First-principles data

Zn2SnSe3S (space group Cm, no. 8) was studied in SG4, where its formation energy equals -0.5 eV/atom.

Pb2Hg2Zn3Te7 (space group R3m) was studied in HSE06 hybrid DFT, where its formation energy equals -0.4 eV/atom.

Within HSE06 hybrid DFT, Fe3Ni3Zn2C2 (space group Fmmm, no. 69) is found to have a formation energy of 0.0 eV/atom.

Within vdW-DF-cx, Ti2Si3 (space group Fdd2) (remark: doubtful: it includes the strain energy of another functional's geometry) is found to have a formation energy of -0.6 eV/atom.